Computed values

1. RbNi4(PO4)3 (space group Pnnm): r2SCAN+U magnetic polarization J 0.19 T
2. Cs4VTe4 (space group P42/nmc, No. 137): r2SCAN+rVV10 magnetic polarization J 0.027 T